{"formula": "[Mg(C₂H₄O₇P₂)(H₂O)₄]²⁻ in aqueous solution", "case": "octahedral, singlet, ligand bound by 2 phosphoryl O, protonated at alcohol O; ligand, in any protonation state: 1-hydroxyethane-1,1-diphosphonate", "xc": "ωB97M-V/SMD//B3LYP-D4 with no outer waters", "Wiberg bond order from Mg to the ligand's phosphoryl O": 0.11, "lowest Wiberg bond order from Mg to water": 0.08, "highest Wiberg bond order from Mg to water": 0.09}